Q: What does DFT (LDA) give for TiFeCoSi (space group F-43m) (+0.75% biaxial strain in the (001) plane) (remark: doubtful: the smearing may have much effect on the result)?
A: The spin polarisation near the Fermi level is 57.91 % and the largest spin moment on one atom is 0.531 μB.

Task: estimate the DFT-r2SCAN result for V2Ag5Au3 (space group Amm2).
Answer: spin polarisation near the Fermi level 16.64 %